Simulation summary

Within DFT-r2SCAN, SnRbF5 (space group No. 15) is found to have an electron DOS mass mde of 0.80 m_e, an effective DOS Nc (T = 300 K) of 1.8e+19 cm⁻³, an energy separation to the next conduction band of 1.99 eV, a m*_DOS,h of 29 m_e, an effective density of states in the valence band at 300 K of 3.8e+21 cm⁻³ and a VB1–VB2 splitting of 0.00 eV.
Within r2SCAN+rVV10, PaOI (space group No. 166) is found to have an electron DOS mass mde of 6.8 m_e, an effective DOS Nc (T = 300 K) of 4.4e+20 cm⁻³, an energy difference from the first conduction band to the next with the same spin of 0.00 eV, a hole mass of 16 m_e, a m*_DOS,h of 15 m_e and an effective density of states in the valence band at 300 K of 1.5e+21 cm⁻³.